Calculated properties

(10-10) α-quartz SiO2 bearing 7.6 vicinal OH groups per nm², etch step (*O)3Si(OH) + HF(g) → (*O)2SiF(OH) + *OH (HF breaking the Si-O back bond), periodic slab with a lateral area of 1.31 nm² | r²SCAN+rVV10 (remark: this method missed its lab check on barriers) | forward barrier from the adsorbed state: 1.94 eV | transition-state energy minus the sum of the isolated reactant energies: 1.26 eV
adatom-reconstructed clean Ge(111)-2×2, reaction SiH3Cl(g) → SiH2Cl* + H* (dissociative adsorption; SiH2Cl goes to the Ge rest atom and H to the Ge adatom) at an adatom and the nearest rest atom (bare Ge and bare Ge), 1.66 nm² slab cell | HSE06-D3(BJ)//r²SCAN+rVV10 (remark: r2SCAN+rVV10 missed its lab check on barriers) | Ea (relative to the adsorbed state): 0.69 eV | ΔE‡ measured from the infinitely separated reactants: 0.22 eV | barrier for the reverse reaction: 0.54 eV | Ea,overall (largest energy increase from any state to a later one): 0.69 eV